## amorphous oxide of In and Zn in the atomic ratio 2:1, O atom (bonded to 3 In and 1 Zn at 2.03 to 2.48 Å), defect-free, quenched sample 8
r2SCAN with semicore states results
remark: such values missed their lab check; a learned potential made the glass
quadrupole coupling C_Q of ¹⁷O: 2.53 MHz

## monoclinic gallium oxide, Pd atom occupying a Ga lattice site, charge 0, spin 1/2, on the Ga site with 6 O at a mean 2.00 Å, about C1 symmetry, nucleus: Ga with 6 O at 1.89 to 2.10 Å, 3.08 Å from the atom with the most spin
r2SCAN on HSE06 geometries results
quadrupole coupling eQVzz/h of ⁶⁹Ga: -9.62 MHz
net spin on the atom (in its Voronoi cell): 0.000 electrons

## H_i defect in amorphous In-Hf oxide, cation ratio In:Hf = 5:1, 155-atom sample no. 3
DD-PBE0 + transition-state theory with r2SCAN prefactors results
remark: a learned potential made the glass; the activation energy is too high, to judge by measurements on In-Ga-Zn oxides
log10 of the defect's diffusivity in cm²/s (charge +1, at 100 °C): -16.9
log10 of the defect's diffusivity in cm²/s (charge +1, at 200 °C): -13.7
log10 of the defect's diffusivity in cm²/s (charge +1, at 300 °C): -11.5
log10 of the defect's diffusivity in cm²/s (charge +1, at 400 °C): -10.0

## Pt(111) (clean surface), adsorbed product of the step SiHMe3 → SiMe3* + H*, coverage 0.94 per nm²
r2SCAN on r2SCAN+rVV10 geometries results
remark: the program warned about the relaxation's electronic state; the product may have lower forms
work function with the adsorbate: 5.17 eV

## reaction Ni(dmap)2* + H* → Ni(dmap)* + Hdmap* on Al-terminated Ni2Al3(10-11), Hdmap: 1-dimethylamino-2-propanol, dmap: 1-dimethylamino-2-propoxide
harmonic transition-state theory on RPBE//rev-vdW-DF2 results
remark: the barrier may be far too high, as the path may not begin at the reactant's lowest pose; an earlier saddle may be higher
log10 of the forward rate constant in s⁻¹ (200 °C, per site at unit coverages): -6.0
log10 of the forward rate constant in s⁻¹ (300 °C, per site at unit coverages): -2.6
log10 of the forward rate constant in s⁻¹ (400 °C, per site at unit coverages): -0.2
log10 of the backward rate constant in s⁻¹ (300 °C, per site at unit coverages): 1.9

## pristine (110) face of RuO2, ordered monolayer of the amine C12H27N (R-NH2 → RNH2*, R = dodecyl), 3.4 molecules per nm², 2 per cell
rev-vdW-DF2 results
remark: this kind of calculation missed its lab check; r2SCAN+rVV10's magnetism here may be an artefact; without spin, though the layer may be magnetic
monolayer thickness (from the uncoated surface's top atom to the molecules', not counting H): 9.8 Å

## SiMe3(NMe2) adsorbed on GaAs(100)-(2×2), ending in As dimers with one H each, coverage 0.78 per nm², intact
r2SCAN+rVV10 results
remark: at best metastable, as a reacted form is lower in r2SCAN+rVV10
net Bader charge on the adsorbate: 0.05 e
vacuum level shift on adsorption: -0.53 eV

## perovskite KNbO3, (110) film at 0% biaxial strain, space group R3m
DFT (PBEsol) results
remark: not checked against measurements; one mode may be slightly unstable
strain energy relative to the stress-free cell: -0.6 meV per formula unit
mean in-plane stress (positive if tensile): 0.1 GPa